Simulation summary

At the hybrid DFT (HSE06) level, an O atom (bonded to 2 Si at 1.61 to 1.62 Å with an angle of 136°; 2.2 Å from the defect's centre; 2.2 Å into the amorphous SiO2 from the interface at the C face (000-1) of 4H-SiC) at an O vacancy (charge 0; 3.4 Å into the amorphous SiO2 from the interface at the C face (000-1) of 4H-SiC) in a stack of N-incorporated SiO2 on the polar surfaces of 4H-SiC (remark: one small model of the interface) shows an O IAO charge (ground state) of -0.92 e.